{"compound": "H₂VO₃", "space_group": "C2/c", "system": "ferromagnetic (001) planes stacked antiferromagnetically", "method": "MGGAC", "net magnetic moment [μB per atom]": 0.00}
{"compound": "D023 Pd₃Mn", "space_group": "I4/mmm", "system": "biaxially strained by -1% in the (100) plane", "method": "DFT (r2SCAN)", "net magnetic moment [μB per atom]": 1.26}
{"compound": "Fe₂As₂N₃Br₃", "space_group": "P1", "system": "at the lattice parameters of Fe₂P₂N₃Br₃", "method": "MS0", "net magnetic moment [μB per atom]": 0.00}
{"compound": "VTi₂ScO₆", "space_group": "R3", "system": "R3-ordered, unlike-pair fraction 100%", "method": "mBEEF", "net magnetic moment [μB per atom]": 0.40}
{"compound": "Mn₂CaP₂", "space_group": "I4/mmm", "method": "TM", "net magnetic moment [μB per atom]": 0.50}
{"compound": "GaMnPd₂", "space_group": "Fm3̄m", "method": "WC", "net magnetic moment [μB per atom]": 1.05}
{"compound": "BiMnRbCl₆", "space_group": "P312", "method": "DFT (r2SCAN)", "net magnetic moment [μB per atom]": 0.56}
{"compound": "infinite-layer nickelate NiGdO₂", "system": "under 12 GPa", "method": "DFT (PBEsol)", "net magnetic moment [μB per atom]": 1.72}